Simulation summary

With SevenNet-0 (machine-learned potential), we obtain for RbRhO$_{2}$ (rubidium rhodium oxide) [R$\bar{3}$m, no. 166] a formation energy from the elements of -1.0 eV per atom.